At the r2SCAN level, the (100) face of Ag3AsS4 (P-43n) (top layer half a layer of Ag, then 2 S, from the bulk band edges) shows an ionization energy of 5.47 eV. At the r2SCAN level, the (010) surface of KAuO2 (Pmmm) (ending in half a plane of K over AuO2, from the bulk band edges) shows an ionization energy of 2.96 eV.